DFT results

- Na5InO4 [Pmmn], (010) surface, 11.4 Å film: r2SCAN+rVV10 electron affinity χ 2.04 eV
- B2NAs [C2], free-standing 2D crystal, thickness of 2 layers: r2SCAN+D3(BJ) electron affinity χ 3.68 eV
- Cs2Pt2NiSe4 [Fmmm], (110) surface, 5.7 Å film: HLE16 electron affinity χ 4.23 eV
- Ca2PbBr6, sheet: HSE06 hybrid DFT electron affinity χ 3.21 eV
- KBiO2 [C2/c], (100) slab, 12.8 Å thick layer: mTASK electron affinity χ 1.44 eV
- FrVTe2 [C2/c], (001) slab, 8.5 Å thick layer: HSE06 hybrid DFT electron affinity χ 3.68 eV
- Cd4ZnS5, (010) film, about 10 Å thick ({110} on the underlying cubic axes): DFT-LDA electron affinity χ 4.64 eV
- Ga6Se5S, free-standing 2D crystal: GAM (remark: doubtful) electron affinity χ 3.64 eV
- BaHfWN4 [P2_1/m], (110) slab, 7.9 Å thick layer: r2SCAN meta-GGA electron affinity χ 1.75 eV
- NiSiSe [Pca21], (010) surface, 11.4 Å film: r2SCAN+rVV10 electron affinity χ 5.11 eV
- CdI2 [R-3m], free-standing 2D crystal, 1-layer-thick film: HISS electron affinity χ 3.52 eV
- Ag2H2F5 [Immm], (100) slab, 7.1 Å thick layer: DFT (PBEsol) electron affinity χ 6.66 eV
- MgZn2Te3 [Cc], (010) slab, 13.2 Å thick layer: DFT (PBEsol) electron affinity χ 3.44 eV
- ordered InP0.5As0.5 [Pmc2_1], (010) slab, 7.3 Å thick layer: optB86b-vdW electron affinity χ 4.15 eV
- Ag2HgGeSe4 [I-42m], (100) slab, 14.7 Å thick layer: vdW-DF-C09 electron affinity χ 5.25 eV
- BaZrPd2Sb2 [P-3m1], (11-20) slab, 4.6 Å thick layer: r2SCAN meta-GGA electron affinity χ 3.61 eV
- CdHg2S3 [Imm2], (010) slab, 12.4 Å thick layer: DFT (PBEsol) electron affinity χ 5.02 eV
- CuSe2Cl [P21/c], sheet, 2 layers: PBEsol+D3 electron affinity χ 4.87 eV
- TiPtO4 [I41md], (110) surface, 13.8 Å film: HSE06 hybrid DFT electron affinity χ 6.13 eV
- ordered Mg0.4Zn0.6Se0.8Te0.2 [R3m], (11-20) slab, 4.1 Å thick layer: SOGGA electron affinity χ 3.28 eV
- BaMgO2 [Pnma], (001) surface, 18.0 Å film: HSE06 hybrid DFT electron affinity χ 1.43 eV
- RhNbO4, film, in (001) orientation,, thickness ≈ 13 Å, indices referred to the ordered cell, S substituted for the outermost O: r2SCAN meta-GGA electron affinity χ 5.62 eV
- Ga2Al2NP3 [Cm], (010) surface, 3.7 Å film: HSE06 hybrid DFT electron affinity χ 3.18 eV
- YPSe4, Sb replacing P (SbP) in a sheet, substitution level 1/6: TASK electron affinity χ 4.26 eV